| Compound | Case | Method | Remark | Electron impact energy at maximum σ$_{ion}$ [eV] |
|---|---|---|---|---|
| gaseous ZnEt(vinyl) | name: ethyl(vinyl)zinc | binary-encounter-Bethe (BEB) theory on G0W0 levels//ωB97X-D3(BJ) | not checked against measurements | 76 |
| gaseous Sn(NH2) | name: amidotin | binary-encounter-Bethe (BEB) theory on G0W0 levels//ωB97X-D3(BJ) | not checked against measurements | 54 |
| gaseous TePhCl | name: chloro(phenyl)tellurium | binary-encounter-Bethe (BEB) theory on G0W0 levels//ωB97X-D3(BJ) | not checked against measurements | 66 |
| gaseous CH2BrI | name: bromoiodomethane | binary-encounter-Bethe (BEB) theory on G0W0 levels//ωB97X-D3(BJ) | not checked against measurements | 60 |
| gaseous SiFCl3 | name: trichlorofluorosilane | binary-encounter-Bethe (BEB) theory on G0W0 levels//ωB97X-D3(BJ) | not checked against measurements | 76 |
| gaseous GeCl3(NEt2) | name: trichloro(diethylamino)germane | binary-encounter-Bethe (BEB) theory on G0W0 levels//ωB97X-D3(BJ) | not checked against measurements | 71 |
| gaseous TeCl(NMe2) | name: chloro(dimethylamido)tellurium | binary-encounter-Bethe (BEB) theory on G0W0 levels//ωB97X-D3(BJ) | not checked against measurements | 66 |
| gaseous SiF3(hfac) | name: trifluoro(hexafluoroacetylacetonato)silane | binary-encounter-Bethe (BEB) theory on G0W0 levels//ωB97X-D3(BJ) | not checked against measurements | 111 |
| gaseous MgCp(SMe) | name: (cyclopentadienyl)(methanethiolato)magnesium | binary-encounter-Bethe (BEB) theory on G0W0 levels//ωB97X-D3(BJ) | not checked against measurements | 65 |
| gaseous SnOF | name: fluorooxotin | binary-encounter-Bethe (BEB) theory on G0W0 levels//ωB97X-D3(BJ) | not checked against measurements | 85 |
| gaseous GaMe3(CO) | name: carbonyltrimethylgallium | binary-encounter-Bethe (BEB) theory on G0W0 levels//ωB97X-D3(BJ) | not checked against measurements | 76 |
| gaseous SeH(hmds) | name: (bis(trimethylsilyl)amido)hydridoselenium | binary-encounter-Bethe (BEB) theory on G0W0 levels//ωB97X-D3(BJ) | not checked against measurements | 67 |